At the LDA level, ordered Al0.125In0.625Ga0.25Te0.375Se0.625 in Pm, #6 (remark: doubtful: it includes the strain energy of another functional's geometry) shows a formation enthalpy of -0.4 eV/atom.
According to HSE06@PBE, the (010) surface of Na3PN2O6 in Imm2 (15.7 Å film) has a valence band maximum below the vacuum level of 6.5 eV.
At the r2SCAN+D3(BJ) level, a Ta dopant on a W site (Ta_W) in ordered W0.5Mo0.5SSe in P3m1, #156 (1 of 4 replaced) shows a unit cell dimension a of 3.261 angstrom, a lattice parameter c of 12.52 angstrom, an average of the 6 shortest interatomic distances from the doping site of 2.495 angstrom and a lattice volume change on a per-atom basis of 0.529 %.
At the rigid-ion Morse (force field) level, ordered Sn0.5Si0.5O2 in P2_1, #4 (remark: doubtful: it relaxed to a cell whose proportions differ from the given one's by over 8%) shows a V/N of 15 A^3/atom.
At the RPBE level, the (100) surface plane of ZnMg5O6 in C2/m, #12 (film 6.3 angstroms in thickness) shows an EA of 1.3 eV.
At the optB88-vdW level, PbSnGe2F8 in P1, #1 (remark: doubtful: it includes the strain energy of another functional's geometry) shows a ΔE_mix vs. P21 SnGeF4 and P21 PbGeF4 of 1.105 meV/atom.
According to PBEsol, Sr substituting for Y in YScInN3 in P3m1 (1 in 4) has a unit cell dimension a of 3.335 angstrom, a lattice parameter c of 8.026 angstrom, an average of the 6 shortest interatomic distances from the doping site of 2.483 angstrom and a lattice volume change on a per-atom basis of 1.769 %.
At the optB88-vdW level, a nanosheet of VWS4 in C2/m, #12 (1 layer thick) shows a N(E) within ~0.2 eV of E_F of 0.524 states/eV per atom.
At the r²SCAN level, ordered Al0.5In0.5As0.25Sb0.75 in Amm2, #38 shows a formation enthalpy of -0.3 eV/atom.
At the PBEsol level, the (110) surface plane of FeCo2Si in Fm-3m, #225 (film 3.9 angstroms in thickness) shows an E_surf of 2.3 J/m².
At the PBEsol level, the (11-20) surface plane of ordered GaP0.2As0.8 in R3m, #160 (film 4.0 angstroms in thickness) shows a computed band-gap energy of 1.6 eV. Experiment gives bulk GaP0.2As0.8 (alloy, F-43m) a band gap of 1.65 eV (300 K, direct, electroreflectance).
At the PBE level, a neutral W vacancy (V_W) in ReO3-type WO3 (calculated in a cell of 32 atoms) shows a net spin magnetic moment per cell of 6 Bohr magnetons and a maximum local spin moment of 0.735 Bohr magnetons.
At the r²SCAN level, ordered Ga0.25Al0.75As in Pm, #6 shows a formation enthalpy of -0.6 eV/atom.
At the PBE level, Au2CdHfSn2 in R3m shows a formation enthalpy of -0.3 eV/atom.
According to PBEsol, the (0001) surface plane of AlInTe3 in R-3, #148 (film 19.5 angstroms in thickness) has a valence band maximum below the vacuum level of 5.2 eV.
According to PET-OMat-S (machine-learned potential), the (100) surface of In5P4Sb in I-4m2 (4.3 Å film) has an E_surf of 0.4 J/m².